DFT results

| Compound | System | Theory | Remark | Shortest Si-N bond distance [Å] | max. Si-N bond distance [Å] | Silicon–carbon bond distance to the adsorbate [Å] |
|---|---|---|---|---|---|---|
| bare (0001) face of beta-Si$_3$N$_4$ | surface Si atom (bonded to 3 N, and to C of the adsorbate; 0.3 Å below the adsorbate-free surface's top heavy atom; one of 2 alike) beside intact adsorbed aniline, areal coverage of 0.67 per square nanometer | r2SCAN+rVV10 | the surface is metastable, as it has a lower form | 1.70 | 1.77 | 1.84 |